Calculations on In in place of Ge or Si at the interface of NiSi0.5Ge0.5(010) on Si0.5Ge0.5(001) (1.62×10¹⁴ per cm²) with HSE (remark: an idealized interface; the same calculation in r2SCAN failed its lab check) yield a segregation energy (from the interior of Si0.5Ge0.5) of -1.14 eV, a segregation energy (from the interior of NiSi0.5Ge0.5) of -0.20 eV, a partition energy (inside NiSi0.5Ge0.5 less inside Si0.5Ge0.5) of -0.94 eV and a shift of the electron barrier (doped less clean) of 0.05 eV.
With HSE, we obtain for hydrogen on an interstitial interface site of an Er3Si5(0001) film on Si(111) (1.3×10¹⁴ atoms/cm²) (remark: an idealized interface; the same calculation in r2SCAN failed its lab check) a segregation energy (from the interior of Si) of -2.67 eV, a segregation energy (from the interior of Er3Si5) of -0.68 eV and a partition energy (inside Er3Si5 less inside Si) of -1.99 eV.
Calculations on Sn in place of Ge or Si at the interface of PtSi(110) on Si0.5Ge0.5(111) (1.25×10¹⁴ per cm²) with r²SCAN (remark: an idealized interface; this method failed its lab check) yield a segregation energy (from the interior of Si0.5Ge0.5) of -0.40 eV, a segregation energy (from the interior of PtSi) of -0.76 eV and a partition energy (inside PtSi less inside Si0.5Ge0.5) of 0.36 eV.
With HSE, we obtain for substitutional Ru on the Ti site at the C49-TiSi2(010)/Si0.5Ge0.5(001) interface (1.62×10¹⁴ atoms/cm²) (remark: an idealized interface; the same calculation in r2SCAN failed its lab check) a segregation energy (from the interior of C49-TiSi2) of -1.90 eV and a shift of the electron barrier (doped less clean) of -0.02 eV.
With r²SCAN, we obtain for Zr in place of Ni at the interface of NiSi0.5Ge0.5(010) on Si0.5Ge0.5(001) (1.62×10¹⁴ per cm²) (remark: another sort of site lies lower; a lone dopant may differ; an idealized interface; this method failed its lab check) a segregation energy (from the interior of NiSi0.5Ge0.5) of -1.39 eV and a shift of the electron barrier (doped less clean) of -0.15 eV.
Calculations on Ti5Si3(10-11)/Si(001) interface with Bi substituted for Si (1.69×10¹⁴ atoms/cm²) with HSE (remark: another sort of site lies lower; the contact is strongly strained; a lone dopant may differ; an idealized interface; the same calculation in r2SCAN failed its lab check) yield a segregation energy (from the interior of Si) of -0.88 eV, a segregation energy (from the interior of Ti5Si3) of -1.39 eV and a partition energy (inside Ti5Si3 less inside Si) of 0.51 eV.
Calculations on TiSi(101)/Si(001) interface with B substituted for Si (1.69×10¹⁴ atoms/cm²) with r²SCAN (remark: a lone dopant may differ; an idealized interface; this method failed its lab check) yield a segregation energy (from the interior of Si) of -0.70 eV, a segregation energy (from the interior of TiSi) of -0.46 eV, a partition energy (inside TiSi less inside Si) of -0.24 eV and a shift of the electron barrier (doped less clean) of 0.03 eV.
With HSE, we obtain for Zr_Ti substitutional defect at the interface between Ti5Si3(10-11) and Si(001) (1.69×10¹⁴ atoms/cm²) (remark: the contact is strongly strained; an idealized interface; the same calculation in r2SCAN failed its lab check) a segregation energy (from the interior of Ti5Si3) of -0.31 eV.
With HSE, we obtain for N substituting for Ge or Si at the SiO2/Si0.5Ge0.5(001) interface (1.62×10¹⁴ atoms/cm²) (remark: another sort of site lies lower; a lone dopant may differ; an idealized interface; this method failed its lab check) a segregation energy (from the interior of Si0.5Ge0.5) of -1.50 eV and a potential step from the dopant (rise of SiO2's bands against Si0.5Ge0.5's) of -0.07 eV.
With HSE, we obtain for substitutional C at the SiO2/Si(110) interface, Si site, graded interface model (1.59×10¹⁴ atoms/cm²) (remark: an idealized interface; this method failed its lab check) a segregation energy (from the interior of Si) of -0.45 eV and a potential step from the dopant (rise of SiO2's bands against Si's) of 0.00 eV.
Calculations on interstitial O at the Si0.75Ge0.25/Si(001) interface (0.84×10¹⁴ atoms/cm²) with r²SCAN (remark: the alloy is an ordered stand-in; a nearly equal site gives another shift) yield a segregation energy (from the interior of Si) of -0.04 eV, a segregation energy (from the interior of Si0.75Ge0.25) of 0.02 eV and a shift of the band offsets (Si0.75Ge0.25 less Si) of 0.02 eV.
With r²SCAN, we obtain for C49-TiSi2(131)/Si(111):Bi_Si, interface site (0.65×10¹⁴ atoms/cm²) (remark: the reference site may not be converged; an idealized interface; this method failed its lab check) a segregation energy (from the interior of Si) of -1.09 eV and a segregation energy (from the interior of C49-TiSi2) of -2.37 eV.
With HSE, we obtain for Sb substituting for Ge or Si at the SiO2/Si0.5Ge0.5(001) interface (1.62×10¹⁴ atoms/cm²) (remark: a nearly equal site gives another shift; an idealized interface; this method failed its lab check) a segregation energy (from the interior of Si0.5Ge0.5) of 0.15 eV.
Calculations on TiSi(111)/Si(001) interface with Se substituted for Si (1.12×10¹⁴ atoms/cm²) with r²SCAN (remark: an idealized interface; this method failed its lab check) yield a segregation energy (from the interior of Si) of -2.56 eV, a segregation energy (from the interior of TiSi) of -1.97 eV, a partition energy (inside TiSi less inside Si) of -0.59 eV and a shift of the electron barrier (doped less clean) of 0.12 eV.
Calculations on nickel interstitial defect at the interface of SiO2 with silicon (110), abrupt model (1.59×10¹⁴ atoms/cm²) with r²SCAN (remark: an idealized interface; this method failed its lab check) yield a segregation energy (from the interior of Si) of -0.11 eV and a potential step from the dopant (rise of SiO2's bands against Si's) of -0.03 eV.
Calculations on Bi substituting for Si at the CoSi2(001)/Si(001) interface with a half monolayer of Co (1.69×10¹⁴ atoms/cm²) with r²SCAN (remark: the contact is strongly strained; the reference site may not be converged; an idealized interface; this method failed its lab check) yield a segregation energy (from the interior of Si) of -1.05 eV, a segregation energy (from the interior of CoSi2) of -2.41 eV and a partition energy (inside CoSi2 less inside Si) of 1.36 eV.
With r²SCAN, we obtain for H interstitial at the TiN/Si interface with TiN(001) ∥ Si(001) (0.67×10¹⁴ atoms/cm²) (remark: the contact is strongly strained; an idealized interface; this method failed its lab check) a segregation energy (from the interior of Si) of -1.81 eV and a segregation energy (from the interior of TiN) of -2.52 eV.
With r²SCAN, we obtain for S incorporated on the As sublattice at the Al0.5Ga0.5As-on-GaAs(001) interface (1.56×10¹⁴ atoms/cm²) a segregation energy (from the interior of GaAs) of -0.17 eV, a segregation energy (from the interior of Al0.5Ga0.5As) of 0.01 eV and a partition energy (inside Al0.5Ga0.5As less inside GaAs) of -0.18 eV.
With r²SCAN, we obtain for interstitial F at the C54-TiSi2(111)/Si(001) interface (0.56×10¹⁴ atoms/cm²) (remark: another sort of site lies lower; an idealized interface; this method failed its lab check) a segregation energy (from the interior of Si) of -1.93 eV, a segregation energy (from the interior of C54-TiSi2) of -3.14 eV and a shift of the electron barrier (doped less clean) of 0.02 eV.
With r²SCAN, we obtain for Hf_Si at the abrupt SiO2/Si(111) interface (1.95×10¹⁴ atoms/cm²) (remark: a nearly equal site gives another shift; a lone dopant may differ; an idealized interface; this method failed its lab check) a segregation energy (from the interior of Si) of -3.98 eV and a potential step from the dopant (rise of SiO2's bands against Si's) of -0.26 eV.
Calculations on oxygen on an interstitial interface site of a WSi2(110) film on Si(001) (1.12×10¹⁴ atoms/cm²) with r²SCAN (remark: another sort of site lies lower; an idealized interface; this method failed its lab check) yield a segregation energy (from the interior of Si) of -0.68 eV, a segregation energy (from the interior of WSi2) of -4.49 eV, a partition energy (inside WSi2 less inside Si) of 3.81 eV and a shift of the electron barrier (doped less clean) of 0.02 eV.
Calculations on fluorine on an interstitial interface site of a PtSi(110) film on Si(111) (1.3×10¹⁴ atoms/cm²) with HSE (remark: another sort of site lies lower; a nearly equal site gives another shift; an idealized interface; the same calculation in r2SCAN failed its lab check) yield a segregation energy (from the interior of Si) of -1.68 eV, a segregation energy (from the interior of PtSi) of -2.97 eV, a partition energy (inside PtSi less inside Si) of 1.29 eV and a shift of the electron barrier (doped less clean) of 0.03 eV.
Calculations on interstitial Cu at the In0.5Al0.5As/In0.5Ga0.5As(001) interface (1.44×10¹⁴ atoms/cm²) with r²SCAN yield a segregation energy (from the interior of In0.5Ga0.5As) of 0.06 eV, a segregation energy (from the interior of In0.5Al0.5As) of -0.02 eV and a partition energy (inside In0.5Al0.5As less inside In0.5Ga0.5As) of 0.08 eV.
With HSE, we obtain for Sn substituting for Al or Ga at the AlN/GaN(0001) interface (2.85×10¹⁴ atoms/cm²) a segregation energy (from the interior of GaN) of 0.12 eV, a segregation energy (from the interior of AlN) of -0.28 eV and a partition energy (inside AlN less inside GaN) of 0.40 eV.
Calculations on substitutional As at the SiO2/Si(001) interface, Si site, graded interface model (1.69×10¹⁴ atoms/cm²) with HSE (remark: a nearly equal site gives another shift; an idealized interface; this method failed its lab check) yield a segregation energy (from the interior of Si) of 0.00 eV.
Calculations on Y substituting for Ni at the NiSi2(110)/Si(110) interface (0.8×10¹⁴ atoms/cm²) with r²SCAN (remark: another sort of site lies lower; an idealized interface; this method failed its lab check) yield a segregation energy (from the interior of NiSi2) of -2.67 eV and a shift of the electron barrier (doped less clean) of -0.09 eV.
With r²SCAN, we obtain for hafnium substitutional impurity on the silicon site at the interface between SiO2 and 4H-SiC(0001) (0.58×10¹⁴ atoms/cm²) (remark: a nearly equal site gives another shift; an idealized interface; this method failed its lab check) a segregation energy (from the interior of 4H-SiC) of -3.24 eV.
With r²SCAN, we obtain for Si in place of Ge at the interface of GeO2 on Ge(001) (0.78×10¹⁴ per cm²) (remark: an idealized interface; this method failed its lab check) a segregation energy (from the interior of Ge) of -3.84 eV and a potential step from the dopant (rise of GeO2's bands against Ge's) of 0.00 eV.
With r²SCAN, we obtain for Pt/GaAs junction, Pt(001) on GaAs(001), with Se_As at the interface (1.56×10¹⁴ atoms/cm²) (remark: the reference site may not be converged; a lone dopant may differ; an idealized interface; this method failed its lab check on Si and Ge) a segregation energy (from the interior of GaAs) of -1.20 eV.
With r²SCAN, we obtain for Cd substituting for Al or Ga at the Al0.25Ga0.75As/GaAs(001) interface (1.56×10¹⁴ atoms/cm²) a segregation energy (from the interior of GaAs) of 0.01 eV, a segregation energy (from the interior of Al0.25Ga0.75As) of -0.02 eV and a partition energy (inside Al0.25Ga0.75As less inside GaAs) of 0.02 eV.
With r²SCAN, we obtain for In_Si at the NiSi(001)/Si(001) interface (1.12×10¹⁴ atoms/cm²) (remark: the contact is strongly strained; an idealized interface; this method failed its lab check) a segregation energy (from the interior of Si) of -1.49 eV, a segregation energy (from the interior of NiSi) of -1.00 eV and a partition energy (inside NiSi less inside Si) of -0.49 eV.
Calculations on Sn in place of Ge or Si at the interface of NiSi0.5Ge0.5(010) on Si0.5Ge0.5(001) (1.62×10¹⁴ per cm²) with HSE (remark: an idealized interface; the same calculation in r2SCAN failed its lab check) yield a segregation energy (from the interior of Si0.5Ge0.5) of -0.37 eV, a segregation energy (from the interior of NiSi0.5Ge0.5) of -0.33 eV, a partition energy (inside NiSi0.5Ge0.5 less inside Si0.5Ge0.5) of -0.04 eV and a shift of the electron barrier (doped less clean) of -0.04 eV.